First-principles data

With RPBE, we obtain for bulk diffusion of C in Cu (remark: the same calculation in r2SCAN missed its lab check) an activation energy including any defect formation of 1.06 eV.
Calculations on an O atom (neighbours Ga at 1.98 Å (which has 5 O), In at 2.03 Å (4 O), In at 2.16 Å (5 O); 2.78 Å from the defect) at an O vacancy (charge +2; the missing O was bonded to 1 In and 2 Ga; nearest metals In at 2.4 Å, Ga at 2.9 Å, In at 3.3 Å, Ga at 3.4 Å and Ga at 3.5 Å) in amorphous ternary oxide containing indium and gallium in a mole ratio of 1 to 1 with r²SCAN ΔSCF (remark: not checked against measurements; a learned potential made the glass; includes a lasting rearrangement of the glass; without the cell's charged background, about 0.2 eV higher per unit of positive charge) yield a core-level O 1s binding-energy shift (relative to its element's mean in the defect-free film) of 0.03 eV.
Calculations on a near-interface As-Ga3 dangling bond for HfO₂ on GaAs(110) (1.2 Å into the GaAs from interface 2, the lower (110) face of GaAs against HfO2, total charge 0, reaction: As• + NH3 → As-NH2 + H) with HSE (remark: one path at one site in one model; the released atom ends up bonded, not free; not checked against measurements) yield an energy of the initial state relative to the neutral dangling bond alone and NH3 in the gas of -0.13 eV, an energy of the transition state relative to the neutral dangling bond alone and NH3 in the gas of 2.15 eV and an energy of the final state relative to the neutral dangling bond alone and NH3 in the gas of 1.82 eV.
With rev-vdW-DF2, we obtain for cyclo[C(CH₂CH₃)CH₂CH₂CH₂CH]* on Co/Si-terminated CoSi₂(110) a zero-point energy change on adsorption of 0.02 eV, a net Bader charge on the adsorbate of -1.16 e, a work function change on adsorption (one adsorbate per 1.21 nm²) of -0.52 eV and a highest harmonic wavenumber of the adsorbate of 3008 cm-1.
Calculations on interstitial S in rhombohedral LaAlO3 in R-3c (in the lowest form on its migration path) with r²SCAN (remark: rough, as the host's stress is far from linear; a rival form or path lies close; not checked against measurements) yield a lowest principal value of the elastic dipole (positive if it expands the crystal) (charge +2, Fermi level at the valence band top) of 20.8 eV, a middle principal value of the elastic dipole (positive if it expands the crystal) (charge +2, Fermi level at the valence band top) of 22.2 eV and a highest principal value of the elastic dipole (positive if it expands the crystal) (charge +2, Fermi level at the valence band top) of 39.3 eV.
With PBE0-D3(BJ)//ωB97X-D3(BJ), we obtain for the gas-phase dissociative electron attachment e⁻ + Cu(acac)(py) → Cu(py)⁻ (as loosely held pieces) + acac (acac: acetylacetonato, py: pyridine) (remark: not checked against measurements) a thermochemical threshold energy at 0 K of 3.15 eV.
With RPBE//rev-vdW-DF2, we obtain for Al–acac bond breaking (Al(acac)Cl* → AlCl* + acac*) on the Al/Ru-terminated RuAl(110) slab (acac: acetylacetonate) (remark: DFT didn't follow the whole path) an activation barrier from the adsorbed reactant of 0.61 eV.
With ωB97M-V//ωB97X-D3(BJ), we obtain for the gas-phase dissociation La(SMe)3⁺ → La(SMe)2 + SMe⁺ (rearranged) (remark: not checked against measurements) a dissociation energy at 0 K of 4.03 eV.
With r²SCAN+rVV10, we obtain for a single Ti adatom on 1L h-BN a distance to the nearest N atom (at the easiest hop's saddle) of 2.41 Å, a height above the clean surface's outermost atom (at the easiest hop's saddle) of 2.37 Å, a Bader charge (at the easiest hop's saddle) of 0.31 e and a magnitude of its Hirshfeld spin moment (at the easiest hop's saddle) of 3.40 μB.
Calculations on the wet-etch step in which aqueous OH⁻ and N(CH₃)₄⁺ together break the Ge-Si bond of the SiGe model GeH(SiH₃)₂-SiH₃ (1 M pre-complexed etchant, +3 explicit H2O, direct reaction, no adduct formed) with LC-ωPBE-D3(BJ)/SMD//B3LYP-D4 (remark: this method missed its lab check) yield a Gibbs energy of the reactant complex relative to the separated reactants (25 °C) of 25.7 kJ/mol, a Gibbs energy of the first transition state relative to the separated reactants (Ge-O forms, Ge-Si breaks and H transfer, 25 °C) of 119.9 kJ/mol, a Gibbs energy of the intermediate relative to the separated reactants (with the bond broken and a new group on the center, 25 °C) of 122.7 kJ/mol, a Gibbs energy of the second transition state relative to the separated reactants (H transfer, 25 °C) of 127.9 kJ/mol and a Gibbs energy of the product complex relative to the separated reactants (25 °C) of 36.7 kJ/mol.
Calculations on an ordered monolayer of the phosphonic acid C6H2F5O3P (R-PO(OH)2 → RPO3H* + H*, R = pentafluorophenyl, H* on a surface anion) on clean (10-10) facet of GaN with rev-vdW-DF2 (remark: not checked against measurements; a small difference, which magnifies errors; at one density or more, protons moved, so the layer isn't quite the equation's product) yield a reaction energy per added molecule (on going from 2.43 to 3.04 per nm², negative if favourable) of -6.1 eV and a reaction energy per added molecule (on going from 3.04 to 4.06 per nm², negative if favourable) of -1.6 eV.
With HISS, we obtain for a germanium dangling bond back-bonded to three germanium atoms near the interface of HfO₂ with Ge(001) (0.7 Å into the Ge from interface 2, the lower (001) face of Ge against HfO2, total charge -1, reaction: Ge-H + H in a bond of the channel → bare Ge + H2) (remark: one path at one site in one model; the bonds that change differ from those named; not checked against measurements) a forward barrier of 1.01 eV, a reverse barrier of 1.73 eV and a reaction energy (final less initial state) of -0.73 eV.